Simulation summary

hexagonal silicon carbide [No. 194], +2% [11-20] uniaxial strain, lateral dimensions fixed; non-SCC DFTB (tight binding); energy relative to the unstrained cell: 9.235 meV/atom; uniaxial stress, positive in tension: 12.63 GPa
CdHgTe2 [P3m1], +0.5% biaxial strain in the (0001) plane; DFT (PBEsol); energy relative to the unstrained cell: 0.334 meV/atom; mean in-plane stress, positive in tension: 0.367 GPa
W3MoIr2Cu2 [Pm], -1.5% biaxial strain in the (010) plane; SevenNet-l3i5 (machine-learned potential); energy relative to the unstrained cell: 9.706 meV/atom; mean in-plane stress, positive in tension: -7.346 GPa
trigonal Ni2FeO3 [No. 164], (10-10)-plane biaxial strain: +0.8%; SevenNet-l3i5 (machine-learned potential) (remark: not the ground state); energy relative to the unstrained cell: 1.163 meV/atom; mean in-plane stress, positive in tension: 2.357 GPa
ZrGeSi4N8 [Pm], -1.2% biaxial strain in the (001) plane; GFN1-xTB (tight binding); energy relative to the unstrained cell: 2.871 meV/atom; mean in-plane stress, positive in tension: -3.256 GPa
rhombohedral Ge3Si3N8 [No. 146], (0001)-plane biaxial strain: -3.6%; MACE-MPA-0+D3(BJ) (machine-learned potential); energy relative to the unstrained cell: 43.23 meV/atom; mean in-plane stress, positive in tension: -18.74 GPa
rhombohedral Zn5S3SeTe [No. 160], (0001) biaxial strain, ε∥ = -3.6%, ε⊥ = 0; MACE-MPA-0 (machine-learned potential); energy relative to the unstrained cell: 27.12 meV/atom; mean in-plane stress, positive in tension: -5.852 GPa
tetragonal ZnMgTe2 [No. 115], (110) biaxial strain, ε∥ = +2.4%, ε⊥ = 0; PET-OMAD-S (machine-learned potential); energy relative to the unstrained cell: 9.287 meV/atom; mean in-plane stress, positive in tension: 1.925 GPa
rhombohedral Ga7Te10 [No. 155], (0001) biaxial strain, ε∥ = +2%, ε⊥ = 0; PET-MAD-S 1.6 (machine-learned potential); energy relative to the unstrained cell: 2.946 meV/atom; mean in-plane stress, positive in tension: 0.712 GPa
CdZnS2 [R3m], -1% biaxial strain in the (0001) plane; AM05; energy relative to the unstrained cell: 1.703 meV/atom; mean in-plane stress, positive in tension: -1.173 GPa
Sn2GeTe3 [P-3m1], -1% biaxial strain in the (11-20) plane; DFT (PBE) (remark: doubtful); energy relative to the unstrained cell: 1.872 meV/atom
Mo2SSe3, 2D slab, -0.8% in-plane biaxial strain; Stillinger-Weber (force field); energy relative to the unstrained cell: 1.639 meV/atom; mean in-plane stress, positive in tension: -1.088 N/m
Ti2S3Se, 2D slab, uniaxial Δa/a0 = +1%, with a the shortest lattice vector; GFN1-xTB (tight binding); energy relative to the unstrained cell: 0.465 meV/atom; uniaxial stress, positive in tension: 0.470 N/m
cubic dibarium silicide [No. 225], (001)-plane biaxial strain: -0.75%; CHGNet 0.3.0+D3(BJ) (machine-learned potential); energy relative to the unstrained cell: 0.577 meV/atom; mean in-plane stress, positive in tension: -0.316 GPa
tetragonal AgKTe [No. 129], uniaxial strain ∥ [100]: +1.5%; DFT (PBE); energy relative to the unstrained cell: 0.751 meV/atom; uniaxial stress, positive in tension: 0.514 GPa
ZnGePAs [I212121], -1% uniaxial strain along [010]; DFT (PBE); energy relative to the unstrained cell: 0.554 meV/atom; uniaxial stress, positive in tension: -0.774 GPa
monoclinic niobium dioxide [No. 12], (001)-plane biaxial strain: +2.25%; DFT (PBE); energy relative to the unstrained cell: 15.00 meV/atom; mean in-plane stress, positive in tension: 7.945 GPa
orthorhombic Nb2ZrN3 [No. 71], (100)-plane biaxial strain: +1.2%; PET-OMat-S (machine-learned potential); energy relative to the unstrained cell: 4.723 meV/atom; mean in-plane stress, positive in tension: 5.434 GPa
rhombohedral zinc metastannate [No. 161], (0001)-plane biaxial strain: +3%; rigid-ion Morse (force field); energy relative to the unstrained cell: 19.67 meV/atom; mean in-plane stress, positive in tension: 9.206 GPa
cubic cobalt antimony sulfide [No. 198], (001)-plane biaxial strain: -0.8%; DFT (PBEsol); energy relative to the unstrained cell: 2.194 meV/atom; mean in-plane stress, positive in tension: -2.703 GPa
titanium nitride, uniaxial strain ∥ [110]: +1.5%; PET-OMAD-S (machine-learned potential); energy relative to the unstrained cell: 2.436 meV/atom; uniaxial stress, positive in tension: 5.601 GPa
pyrochlore Sb2Pb2O7, +2% [110] uniaxial strain, lateral dimensions fixed; PET-OMAD-S (machine-learned potential); energy relative to the unstrained cell: 3.809 meV/atom; uniaxial stress, positive in tension: 4.233 GPa
Ru7Rh [Amm2], +3.6% shear strain between [001] and [100]; CHGNet 0.3.0 (machine-learned potential); energy relative to the unstrained cell: 3.087 meV/atom; shear stress: 1.927 GPa
orthorhombic lead(II) oxide [No. 31], (010) biaxial strain, ε∥ = +1.5%, ε⊥ = 0; r2SCAN+rVV10; energy relative to the unstrained cell: 1.660 meV/atom; mean in-plane stress, positive in tension: 1.302 GPa
WMo3S4Se4 [P3m1], +1.2% biaxial strain in the (0001) plane; PET-OMat-S+D3(BJ) (machine-learned potential); energy relative to the unstrained cell: 3.957 meV/atom; mean in-plane stress, positive in tension: 2.793 GPa
orthorhombic GeSc2SeTe3 [No. 44], (100) biaxial strain, ε∥ = -2.25%, ε⊥ = 0; PET-OMat-S (machine-learned potential); energy relative to the unstrained cell: 9.458 meV/atom; mean in-plane stress, positive in tension: -2.632 GPa
Ge5SiN8 [R-3m], -3.6% uniaxial strain along [1-100], other dimensions held; PET-OMAD-S+D3(BJ) (machine-learned potential); energy relative to the unstrained cell: 21.78 meV/atom; uniaxial stress, positive in tension: -21.16 GPa
trigonal TiSi2TaC4 [No. 156], uniaxial strain ∥ [0001]: -1.5%; MACE-MPA-0 (machine-learned potential); energy relative to the unstrained cell: 2.648 meV/atom; uniaxial stress, positive in tension: -4.632 GPa
orthorhombic Sn2Ni2CuAu3 [No. 38], uniaxial strain ∥ [100]: -3.6%; PET-OMat-S (machine-learned potential); energy relative to the unstrained cell: 5.194 meV/atom; uniaxial stress, positive in tension: -2.588 GPa
tetragonal Pb5SSeTe3 [No. 107], uniaxial strain ∥ [001]: -0.8%; DFT (PBE); energy relative to the unstrained cell: 0.456 meV/atom; uniaxial stress, positive in tension: -0.592 GPa
GeSSe, sheet, +4% biaxial strain in its plane; LAK (remark: doubtful: it includes the strain energy of another functional's geometry); energy relative to the unstrained cell: 24.66 meV/atom
hafnium ditelluride, 2D slab, +3% in-plane biaxial strain; PW91; energy relative to the unstrained cell: 12.98 meV/atom; mean in-plane stress, positive in tension: 1.548 N/m